Computed values

FeRh4Si2 (R-3m), (10-11) surface, 10.4 Å film by r2SCAN -> net moment 0.7 μB per atom
Au4Ag5InSn2 (P3m1) by r2SCAN -> lattice constant a 3.069 Å, lattice constant c 28.40 Å
hexagonal vanadium disilicide, (112̄0) facet, film thickness 5.3 Å by r2SCAN+D3(BJ) -> surface energy 2.8 J/m²
Au₂CuMg₃Ba₃ (P6̄2m) by mBEEF -> calculated band gap 0.0 eV